URuGa in No. 189 was studied in DFT (r2SCAN), where its DOS within ~0.2 eV of EF equals 1.023 states/eV per atom, its spin polarisation of the electronic states near the Fermi level equals 16.25 % and its max. atomic spin moment ms equals 1.873 μ_B.
Within PBEsol+SOC, Heusler HoAu2In is found to have a DOS within ~0.2 eV of EF of 1.188 states/eV per atom, a max. atomic spin moment ms of 3.441 μ_B and a largest magnitude of the atomic orbital moment μL of 3.645 μ_B.
Within DFT-PBEsol, W2Mo9 (001) in No. 12 (10.9 Å film) is found to have a DOS within ~0.2 eV of EF of 0.717 states/eV per atom.
Within HSEsol, TiTaCu (100) in No. 129 (9.5 Å film) is found to have a DOS within ~0.2 eV of EF of 0.677 states/eV per atom.
Zr3PtCu2Al3 in No. 189 was studied in hybrid DFT (HSE06), where its DOS within ~0.2 eV of EF equals 0.354 states/eV per atom.
Mo2C in No. 162 was studied in HISS, where its DOS within ~0.2 eV of EF equals 0.485 states/eV per atom.
LaYIrGa (010) in No. 38 (10.4 Å film) was studied in r²SCAN+SOC, where its DOS within ~0.2 eV of EF equals 0.805 states/eV per atom.
Within DFT (LDA), a (110)-oriented film of Y5RuCu4 (about 7 Å thick, with Au for the outermost Cu) is found to have a DOS within ~0.2 eV of EF of 0.777 states/eV per atom.